Simulation summary

| crystal | space group | case | functional | remark | magnetization M [μB per atom] | expt. |
|---|---|---|---|---|---|---|
| orthorhombic CoPb₂ | Fddd | - | vdW-DF2 | - | 0.02 | - |
| trigonal Ni₃In₂ | P3̄m1 | in the Au₃In₂ lattice | r²SCAN | - | 0.25 | - |
| hexagonal Fe₆In₂SnSb | P6̄m2 | magnetic ordering: ferromagnetic | optB88-vdW | - | 1.36 | - |
| pyrochlore Y₂V₂O₇ | - | at 6 GPa | r²SCAN | - | 0.18 | - |
| monoclinic HfVSeTe₃ | Pm | in the HfNbSeTe₃ lattice | EV93 | - | 0.22 | - |
| hexagonal AuCuFe₂O₄ | P6̄m2 | (0001)-plane biaxial strain: +1.2% | r²SCAN | - | 1.25 | - |
| Co4NiCu3 | R-3m | - | AM05 | - | 0.88 | - |
| tetragonal AgCrRh₂ | P4/mmm | in the MgCrRh₂ lattice | r²SCAN-L | - | 0.49 | - |
| trigonal Cs₂NaCrI₆ | P3̄m1 | - | r²SCAN | - | 0.30 | - |
| orthorhombic IrIn₂BiO₈ | Cmmm | (001) in-plane biaxial strain of +1.6%, no out-of-plane cell relaxation | BEEF-vdW | - | 0.15 | - |
| Ca2OsBiO6 | R-3 | -1% biaxial strain in the (0001) plane | HSE12 | - | 0.30 | - |
| tetragonal FeNi₃ | I4/mmm | - | GGA-PBEsol | - | 1.15 | FeNi3 (Cu3Au type, Pm-3m): saturation moment per atom 1.2 μB (0 K, ordered state) |
| ZrTaCrC | P-6m2 | - | BEEF-vdW | - | 0.19 | - |
| Mn2Rh3Ge | P-3m1 | at 6 GPa | rVV10 | - | 1.49 | - |
| monoclinic CrAsS₄ | C2/m | initialized in form 1 of C2/m | PBEsol+SOC | - | 0.50 | - |
| monoclinic CrBi₃Se₆S₂ | C2/m | - | rev-vdW-DF2 | doubtful: it relaxed to a cell whose proportions differ from the given one's by over 8% | 0.11 | - |
| NpCuPO | P4/nmm | - | HSE | - | 0.75 | - |
| rhombohedral FePt | R3̄m | - | r²SCAN+SOC | - | 1.69 | FePt (L1_0, P4/mmm): saturation moment per atom 1.7 μB (approximate value, magnetometry) |
| trigonal HfVSn₂S₈ | P3m1 | opposite spins on successive (0001) layers | HSE06+D3(BJ) | - | 0.00 | - |
| cubic PuIn₃ | Pm3̄m | - | HSE | not the ground state | 1.40 | - |
| monoclinic CoNi₅ | C2/m | (001) in-plane biaxial strain of +2%, no out-of-plane cell relaxation | GGA-PBEsol | - | 0.81 | - |
| tetragonal FePdCu₂ | I4̄m2 | - | HSE | - | 0.87 | - |
| monoclinic Sr₂VNbO₆ | C2/m | opposite spins on successive (001) layers | r²SCAN | - | 0.00 | - |
| Co6Sn5Al | Cmmm | - | r²SCAN | - | 0.44 | - |